Compound, Case, Method, Remark, Result
"Nb:Hf₀.₅Zr₀.₅O₂, tetragonal P42/nmc, 12.5% cation-site substitution with 3.12% cation-site vacancies as charge compensation", "σ = 0, single SQS configuration, Zr₁₄Hf₁₃Nb₄O₆₄", HSE06 on r2SCAN+rVV10 geometries, "not checked against measurements; the tetragonal cell is distorted, and is tetragonal only on average", theoretical band gap (counting any defect levels) 4.64 eV
3C-silicon carbide, "chlorine-on-carbon substitution, net charge +3 per defect, number density 1 x 10^20/cm^3, scattering by free charge carriers excluded", PBEsol (partly with r2SCAN force constants) + T-matrix and Boltzmann transport, "the same calculation in r2SCAN missed its lab check on dopants that give free carriers; from a small supercell, whose images affect the defect strongly", mean phonon-defect scattering rate from the mass change alone (2 THz) 0.055 ns⁻¹; mean phonon-defect scattering rate from the mass change alone (3 THz) 0.32 ns⁻¹; mean phonon-defect scattering rate from the mass change alone (4 THz) 1.2 ns⁻¹; mean phonon-defect scattering rate from the mass change alone (6 THz) 12 ns⁻¹; mean phonon-defect scattering rate from the mass change alone (8 THz) 45 ns⁻¹; mean phonon-defect scattering rate from the mass change alone (12 THz) 20 ns⁻¹
monoclinic hafnia, "fluorine interstitial defect, spin state with total moment 2 μB for defect charge +1 and 1 μB for defect charge 0, metastable form of the defect at charge 0", DD-r2SCAN, the same atoms are lower as another defect; the host also self-traps holes; such values missed their lab check, vertical photoionization energy (hole release from charge +1) 2.72 eV
gas-phase ion-pair formation e⁻ + 1-C4H8 → CH3CH2CHCH⁺ (rearranged) + H⁻ + e⁻, parent molecule: 1-butene, PBE0-D3(BJ)//ωB97X-D3(BJ), not checked against measurements, thermochemical threshold energy at 0 K 11.16 eV